Al-terminated AlB₂ (101̄4) with a NiAl (110) overlayer by r2SCAN+rVV10 → interlayer distance at the interface 1.75 Å
SrMoO₄ (112) with a CuAu (101) overlayer by r2SCAN+rVV10 → interlayer distance at the interface 1.71 Å
zinc blende-type BN (110) with an Ir (111) overlayer by r2SCAN+rVV10 → interlayer distance at the interface 1.95 Å
Be(0001) on YF3(010) (β-YF3 structure) by r2SCAN+rVV10 → interlayer distance at the interface 2.21 Å
zinc blende-type SiC (110) with a Cd (0001) overlayer by r2SCAN+rVV10 → interlayer distance at the interface 2.22 Å
Ni(001) on TaN(001) (rock salt structure) by r2SCAN+rVV10 → interlayer distance at the interface 2.01 Å
YAlO₃ (010) with a Ru (0001) overlayer by r2SCAN+rVV10 → interlayer distance at the interface 2.02 Å
YTaO₄ (1̄11) with a Sn (100) overlayer by r2SCAN+rVV10 → interlayer distance at the interface 2.54 Å
Sn-terminated SrSnO₃ (010) with an In (101) overlayer by r2SCAN+rVV10 → interlayer distance at the interface 1.89 Å
Ti(0001) on YOF(0001) (rhombohedral oxyfluoride structure) by r2SCAN+rVV10 → interlayer distance at the interface 1.23 Å
BaF₂ (111) with a CuZn (110) overlayer by r2SCAN+rVV10 → interlayer distance at the interface 2.37 Å
Y₂SiO₅ (001) with a Tl (0001) overlayer by r2SCAN+rVV10 → interlayer distance at the interface 2.54 Å
Mo(110) on Al-ended V2AlC(0001) (211 MAX structure) by r2SCAN+rVV10 → interlayer distance at the interface 2.22 Å
N-terminated Ti₃AlN (111) with an Au (111) overlayer by r2SCAN+rVV10 → interlayer distance at the interface 1.82 Å
Mg(0001) on Sb2O3(100) (valentinite structure) by r2SCAN+rVV10 → interlayer distance at the interface 2.39 Å
YVO₄ (110) with a Hf (0001) overlayer by r2SCAN+rVV10 (remark: the interface didn't stay intact) → interlayer distance at the interface 0.89 Å